compound & symmetry & theory & nearest neighbours (V–O) [Å] & nearest neighbours (Fe–O) [Å] & nearest neighbours (Sr–O) [Å] \\
\hline
FeO6Sr2V & P4/mmm & r²SCAN+U & 1.81 & 1.93 & 2.68 \\